compound; symmetry; case; theory; remark; result
surface-hydroxylated (0001) α-Al2O3 (areal density of bridging OH = 15.3 nm⁻²); -; "O atom (in CH3O3S, which has no bond to the surface; bonded to S; accepting 2 H bonds from O) of reacted MeSO3H (split into CH3O3S (with no bond to the surface) and H (on O)), at a coverage of 0.73/nm²"; r²SCAN on r²SCAN+rVV10 geometries; other products may be lower; "Bader atomic charge q(O) in the electronic ground state -1.37 e; Bader charge on O in the core-hole state, including the charge of the hole -0.77 e; number of electrons gained by the adsorbate on core-hole formation from Bader analysis, which overestimates the charge transfer 0.12"
hexagonal germania; -; Al on the Ge site, charge state -1; r²SCAN; -; "avg. Bader charge (2 O sites, 1.7 Å from defect center) -1.40 e; avg. Bader charge (2 O sites, 1.8 Å from defect center) -1.40 e; avg. Bader charge (4 Ge sites, 3.1 Å from defect center) 2.50 e; avg. Bader charge (4 O sites, 3.4 Å from defect center) -1.26 e; avg. Bader charge (2 O sites, 3.7 Å from defect center) -1.26 e; Q_O (Bader, single atom at r = 4.1 Å from the defect centre) -1.27 e"
rutile titanium dioxide; P4_2/mnm; defect pair of a H interstitial defect and a H interstitial defect, charge +2, atom: O with 1 H at 0.98 Å and 3 Ti at 2.09 to 2.18 Å, 1.0 Å from the defect; r²SCAN; -; "ground-state q_Bader(O) -1.31 e; O Bader charge variation ΔQ with respect to the perfect lattice -0.14 e"
α-cristobalite SiO2(101) with 4.9 single silanols per nm²; -; "O atom (in C3H11HfO3Si; bonded to Si and Hf) of the adsorbed product of the step Hf-O-H* + SiMe3(NMe2) → Hf-O-SiMe3* + HNMe2 (earlier: HfCl4 binds at O-H and loses Cl as HCl, then H2O replaces the grafted group's Cl with OH, releasing HCl (three times)), coverage 0.61 per nm²"; r²SCAN on r²SCAN+rVV10 geometries; the product may have lower forms; "Bader atomic charge q(O) in the electronic ground state -1.43 e; Bader charge on O in the core-hole state, including the charge of the hole -0.82 e; number of electrons gained by the adsorbate on core-hole formation from Bader analysis, which overestimates the charge transfer 0.15"
gaseous nitrosyl fluoride (FNO); -; O atom (bonded to N), isolated, in vacuum; r²SCAN on r²SCAN+rVV10 geometries; -; "Bader atomic charge q(O) in the electronic ground state -0.53 e; Bader charge on O in the core-hole state, including the charge of the hole -0.31 e"
gaseous acetylacetone (enol) (Hacac); -; "O atom (bonded to C; accepting an H bond from O), isolated molecule"; r²SCAN on r²SCAN+rVV10 geometries; -; "Bader atomic charge q(O) in the electronic ground state -1.18 e; Bader charge on O in the core-hole state, including the charge of the hole -0.69 e"
clean (110) face of SnO2 in the rutile structure; -; "surface O atom (bonded to 2 Sn; level with the surface's top heavy atom; one of 6 alike)"; r²SCAN on r²SCAN+rVV10 geometries; -; "Bader atomic charge q(O) in the electronic ground state -1.19 e; Bader charge on O in the core-hole state, including the charge of the hole -0.74 e"
hydroxylated monoclinic HfO2(-111), with 2.3 terminal OH and 2.3 bridging OH per nm²; -; "surface O atom (bonded to O and 3 Hf; 1.4 Å below the adsorbate-free surface's top heavy atom) beside reacted F2 (split into 2 × F (on Hf)), coverage 0.76 per nm²"; r²SCAN on r²SCAN+rVV10 geometries; other products may be lower; Bader atomic charge q(O) in the electronic ground state -0.71 e
bare TiN(100); -; "O atom (bonded to H and C, and to Ti of the surface; donating an H bond to N) of intact adsorbed EtOH, coverage 0.86 per nm²"; r²SCAN on r²SCAN+rVV10 geometries; -; Bader atomic charge q(O) in the electronic ground state -1.24 e
TaN; P-6m2; O migration by the interstitial mechanism, at the highest saddle for diffusion along [001], O next to 3 N and 6 Ta; r²SCAN; -; "net Bader charge of oxygen -1.29 e; V_Bader(O) 7.4 Å3"
pristine RuAl (110) facet; -; "O atom (in C2H5O; bonded to C, and to Al and Ru of the surface) of reacted Si(OEt)4 (split into C6H15O3Si (on Al and Ru) and C2H5O (on Al and Ru)), at a coverage of 1.00/nm²"; r²SCAN on r²SCAN+rVV10 geometries; other products may be lower; "Bader atomic charge q(O) in the electronic ground state -1.30 e; Bader charge on O in the core-hole state, including the charge of the hole -0.81 e; number of electrons gained by the adsorbate on core-hole formation from Bader analysis, which overestimates the charge transfer 0.50"
monoclinic gallium(III) oxide; -; P on the O site, +1 charge state, on the oxygen site with 3 gallium neighbors between 1.84 and 1.94 Å; r²SCAN; -; "Q_O (Bader, single atom at r = 1.7 Å from the defect centre) -1.39 e; mean Bader charge on the 2 Ga atoms in the lower-valued of 2 groups at 2.2 Å from the defect centre 1.67 e; net Bader charge of one gallium atom located 2.2 Å from the center of the defect, for the higher-valued of 2 kinds of site there 1.76 e; Q_O (Bader, single atom at r = 2.7 Å from the defect centre) -1.30 e; Q_O (Bader, single atom at r = 2.8 Å from the defect centre) -1.30 e; avg. Bader charge (2 O sites, 3.0 Å from defect center) -1.30 e"
pristine (010) facet of Pnma NiSi (smallest lattice constant b); -; "O atom (in CO; bonded to C) of reacted Cr(CO)6 (split into C5CrO5 (on Ni and Si) and CO (on Ni)), at a coverage of 0.89/nm²"; r²SCAN on r²SCAN+rVV10 geometries; "the thin slab distorts; the surface is metastable, as it has a lower form; other products may be lower"; "Bader atomic charge q(O) in the electronic ground state -1.13 e; Bader charge on O in the core-hole state, including the charge of the hole -0.72 e; number of electrons gained by the adsorbate on core-hole formation from Bader analysis, which overestimates the charge transfer 0.97"
ordered Hf0.5Zr0.5O2; Pc; defect pair of a H interstitial defect and Al on the Hf site, polar orthorhombic phase, alternating Hf/Zr (001) layers, charge state 0; r²SCAN; -; "Q_O (Bader, single atom at r = 1.1 Å from the defect centre) -1.45 e; Q_O (Bader, single atom at r = 2.0 Å from the defect centre) -1.41 e; Q_O (Bader, single atom at r = 2.2 Å from the defect centre) -1.30 e; avg. Bader charge (2 O sites, 2.4 Å from defect center) -1.41 e; Q_O (Bader, single atom at r = 2.5 Å from the defect centre) -1.41 e; Q_O (Bader, single atom at r = 2.9 Å from the defect centre) -1.41 e"
TiN(001)–amorphous HfO2–TiN(001) junction with O added at an areal density of 5.2 nm⁻²; -; "added O atom (bonded to 2 Ti at 1.87 to 1.90 Å and 1 Hf at 2.09 Å; 1.5 Å into the amorphous HfO2 from the electrode's outer plane) at interstitial O (1.5 Å into the amorphous HfO2 from the electrode's outer plane) in a stack"; r²SCAN; "one small model of the interface; the stack has a lower, rebuilt form; includes a wider rearrangement of the stack; atoms move off their sites"; "net atomic charge of O from Bader analysis of the ground state -1.14 e; electron gain Δn at the core-hole site (bands within ~1 eV of EF) 0.00"
IGZO; P2/m; defect pair of a F interstitial defect and Sn on the Ga site, 0 charge state, Ga and Zn arranged in ordered rows; r²SCAN; -; "avg. Bader charge (3 O sites, 2.0 Å from defect center) -1.29 e; avg. Bader charge (2 Zn sites, 2.6 Å from defect center) 1.38 e; Q_O (Bader, single atom at r = 2.7 Å from the defect centre) -1.30 e; Q_O (Bader, single atom at r = 3.0 Å from the defect centre) -1.29 e; avg. Bader charge (3 O sites, 3.1 Å from defect center) -1.27 e; avg. Bader charge (2 In sites, 3.2 Å from defect center) 1.94 e"
uncovered (111) face of palladium; -; "O atom (in ClMoO2; bonded to Mo) of the adsorbed product of the step MoO2Cl2 → MoO2Cl* + Cl*, at a coverage of 0.95/nm²"; r²SCAN on r²SCAN+rVV10 geometries; the product may have lower forms; "Bader atomic charge q(O) in the electronic ground state -0.79 e; Bader charge on O in the core-hole state, including the charge of the hole -0.58 e; number of electrons gained by the adsorbate on core-hole formation from Bader analysis, which overestimates the charge transfer 0.83"
bare monoclinic ZrO2(-111); -; "surface O atom (bonded to 3 Zr, and to C of the adsorbate; 0.3 Å below the adsorbate-free surface's top heavy atom) beside intact adsorbed HCOOH, coverage 0.75 per nm²"; r²SCAN on r²SCAN+rVV10 geometries; at best metastable, as a reacted form is lower; "Bader atomic charge q(O) in the electronic ground state -1.30 e; Bader charge on O in the core-hole state, including the charge of the hole -0.77 e"
bixbyite In2O3; Ia-3; Al on In's site next to interstitial H, charge +1, on the In site with 6 O at 2.18 Å; r²SCAN; -; "Q_O (Bader, single atom at r = 1.1 Å from the defect centre) -1.42 e; Q_O (Bader, single atom at r = 1.8 Å from the defect centre) -1.38 e; Q_O (Bader, single atom at r = 2.1 Å from the defect centre) -1.37 e; Q_O (Bader, single atom at r = 2.5 Å from the defect centre) -1.38 e; Q_O (Bader, single atom at r = 2.6 Å from the defect centre) -1.38 e; Q_In (Bader, single atom at r = 2.8 Å from the defect centre) 1.92 e"
Ir; Fm-3m; O off-centre on a vacant Ir site, 108-site supercell; r²SCAN; -; "net Bader charge of oxygen -0.79 e; d_min(O-Ir) 2.00 Å; distance of the oxygen atom from its nominal lattice position 1.11 Å; coordination number of O 3; Ω_rel -0.1 Å3; minimum principal value of the elastic dipole tensor Pij -4.1 eV"
hydrogen-terminated silicon (111) with one hydrogen atom on each outermost silicon atom; -; "O atom (in C5H3F6O2; bonded to H and C; donating an H bond to O) of reacted hexafluoroacetylacetone (enol) (turned into C5H3F6O2 (with H from the slab, on Si)), at a coverage of 0.87/nm²"; r²SCAN on r²SCAN+rVV10 geometries; other products may be lower; "Bader atomic charge q(O) in the electronic ground state -1.18 e; Bader charge on O in the core-hole state, including the charge of the hole -0.74 e; number of electrons gained by the adsorbate on core-hole formation from Bader analysis, which overestimates the charge transfer 0.11"
Ru(0001), with a quarter layer of O in hcp hollows (2×2); -; O atom (bonded to Mo, and to 2 Ru of the surface) of intact adsorbed MoO2Cl2, coverage 0.99 per nm²; r²SCAN on r²SCAN+rVV10 geometries; at best metastable, as a reacted form is lower; "Bader atomic charge q(O) in the electronic ground state -0.97 e; Bader charge on O in the core-hole state, including the charge of the hole -0.70 e; number of electrons gained by the adsorbate on core-hole formation from Bader analysis, which overestimates the charge transfer 0.77"
pristine AlN (10-10) facet; -; "O atom (in ClMoO2; bonded to Mo, and to Al of the surface) of the adsorbed product of the step MoO2Cl2 → MoO2Cl* + Cl*, at a coverage of 1.08/nm²"; r²SCAN on r²SCAN+rVV10 geometries; the product may have lower forms; "Bader atomic charge q(O) in the electronic ground state -1.23 e; Bader charge on O in the core-hole state, including the charge of the hole -0.77 e; number of electrons gained by the adsorbate on core-hole formation from Bader analysis, which overestimates the charge transfer 0.30"
uncovered (111) face of rhodium; -; "O atom (bonded to C, and to Rh of the surface; one of 3 alike) of intact adsorbed dicobalt hexacarbonyl tert-butylacetylene, at a coverage of 1.01/nm²"; r²SCAN on r²SCAN+rVV10 geometries; at best metastable, as a reacted form is lower; "Bader atomic charge q(O) in the electronic ground state -1.11 e; Bader charge on O in the core-hole state, including the charge of the hole -0.75 e; number of electrons gained by the adsorbate on core-hole formation from Bader analysis, which overestimates the charge transfer 0.90; spread of the O 1s initial-state shifts across like atoms (highest minus lowest) 0.32 eV"
A-type lanthana; -; Ti on the La site, charge +1, atom: O with 5 La at 2.43 to 2.81 Å, 3.5 Å from the defect; r²SCAN; -; "ground-state q_Bader(O) -1.41 e; O Bader charge variation ΔQ with respect to the perfect lattice 0.03 e"
bixbyite yttria; -; defect pair of a H interstitial defect and the O vacancy, charge -1, atom: O with 4 Y at 2.21 to 2.29 Å, 2.5 Å from the defect; r²SCAN; leaves out electrons in basins with no nucleus; "ground-state q_Bader(O) -1.45 e; O Bader charge variation ΔQ with respect to the perfect lattice 0.02 e"
excess oxygen atom in a-W2C; -; in one cell, at the highest saddle of the easiest endless path, with nearby atoms W 1.97, W 2.02, C 2.15, W 2.19, W 2.37 Å away; r²SCAN; a learned potential made the glass; "Bader effective charge of O -1.16 e; approximate volume change per added O atom 7.5 Å3; maximum host-atom displacement d_max (found for carbon) 1.01 Å"
magnesium oxide; -; Hf on the Mg site, charge state +2; r²SCAN; -; "avg. Bader charge (6 O sites, 2.1 Å from defect center) -1.56 e; avg. Bader charge (9 Mg sites, 3.1 Å from defect center) 1.67 e"
NiAl; Pm-3m; interstitial O, another low site, O next to 2 Al and 4 Ni, 1.43 Å from the nearest ideal Al site; r²SCAN; -; "net Bader charge of oxygen -1.55 e; V_Bader(O) 9.9 Å3"